{"compound": "Sc₄Co", "space_group": "I4/m", "method": "r²SCAN", "net magnetic moment μ [μB per atom]": 0.0}
{"compound": "ScHf₂Al₂", "space_group": "P4/mbm", "method": "r²SCAN", "heat of formation [eV per atom]": -0.3}